First-principles data

Crystal, Space group, Method, Result
cubic AlGa7As8, #216, r2SCAN, nearest-neighbour Al–As distance 2.45 Å; nearest-neighbour Ga–As distance 2.45 Å
orthorhombic Mn2Y5Te2, #63, r2SCAN+rVV10, NN Mn–Mn separation 2.44 Å; nearest-neighbour Y–Mn distance 3.01 Å; nearest-neighbour Y–Te distance 3.16 Å
CsLiCN2, P2/c, r2SCAN, nearest-neighbour C–N distance 1.23 Å; nearest-neighbour Li–N distance 2.11 Å; nearest-neighbour Cs–N distance 3.12 Å
orthorhombic LiI·H2O, #51, r2SCAN+rVV10, nearest-neighbour O–H distance 0.98 Å; nearest-neighbour Li–O distance 2.04 Å; nearest-neighbour H–I distance 2.64 Å
triclinic CuB2S4O16, #2, r2SCAN, nearest-neighbour S–O distance 1.41 Å; nearest-neighbour B–O distance 1.46 Å; nearest-neighbour Cu–O distance 1.93 Å
eta-Ti3N2, -, r2SCAN, nearest-neighbour Ti–N distance 2.08 Å
tetragonal Zr3GeO8, #121, r2SCAN, nearest-neighbour Ge–O distance 1.78 Å; nearest-neighbour Zr–O distance 2.05 Å
trigonal Pt2Ba5O9, #150, r2SCAN, nearest-neighbour Pt–O distance 2.02 Å; nearest-neighbour Ba–O distance 2.59 Å
hexagonal CrMg15, #187, r2SCAN, nearest-neighbour Mg–Cr distance 3.09 Å; NN Mg–Mg separation 3.11 Å
rhombohedral Fe3Sb4O6F6, #160, r2SCAN+U, nearest-neighbour Sb–O distance 1.98 Å; nearest-neighbour Fe–F distance 2.07 Å
alpha-CaSiO3, #15, r2SCAN, nearest-neighbour Si–O distance 1.59 Å; nearest-neighbour Ca–O distance 2.27 Å
rhombohedral SnBi2S4, #166, r2SCAN+rVV10, nearest-neighbour Bi–S distance 2.72 Å; nearest-neighbour Sn–S distance 2.88 Å